Calculated properties

HfO<sub>2</sub> in Pca2<sub>1</sub>, #29, pair made of a substitutional fluorine impurity at the oxygen site and a substitutional lanthanum impurity at the hafnium site, charge +1, spin 1/2, on the O site with 3 Hf at a mean 2.10 Å, about C1 symmetry, nucleus: Hf with 7 O at 2.03 to 2.26 Å, 4.01 Å from the atom with the most spin | HSE06 hybrid DFT (remark: a lower, rearranged state exists; the electron may be partly the host's own; the isotropic part lacks core polarization) | principal component of A(¹⁷⁷Hf) with the smallest absolute value 8.83 MHz | principal component of A(¹⁷⁷Hf) with the second-largest magnitude 9.04 MHz | principal component of A(¹⁷⁷Hf) with the largest absolute value 24.0 MHz